{"formula": "beryllium aluminum oxide", "sg": "Imma", "xc": "DFT-r2SCAN", "shear modulus [GPa]": 154, "Young modulus [GPa]": 375, "measured": "BeAl2O4 (Pnma): Young's modulus 446 GPa; BeAl2O4 (olivine, Pnma): shear modulus 158.58 GPa (298 K, Hill average from single-crystal constants, ultrasonic pulse)"}